4H-SiC [P63mc], substitutional B impurity at the C site (B_{C}), lowest-energy configuration for each charge state by r²SCAN (remark: not checked against measurements) -> (0/1−) charge transition level above the VBM 0.43 eV, pressure coefficient of the (0/-1) transition level relative to the valence band maximum 2 meV/GPa, ∂(E_CBM − ε(0/-1))/∂P 0 meV/GPa [expt.: SiC (4H, P63mc): defect level above the valence band = 0.35 eV (for B, acceptor, shallow level)]
Si_W defect in a free-standing WSi2N4 monolayer by HSE (remark: such values missed their lab check) -> (0/1−) charge transition level above the VBM 1.04 eV, (0/1−) charge transition level below the CBM 1.60 eV, Fermi-level position of the 0/-1 charge-state transition, with the vacuum level as zero -4.44 eV, (1−/2−) charge transition level above the VBM 1.94 eV, (1−/2−) charge transition level below the CBM 0.70 eV, Fermi-level position of the -1/-2 charge-state transition, with the vacuum level as zero -3.54 eV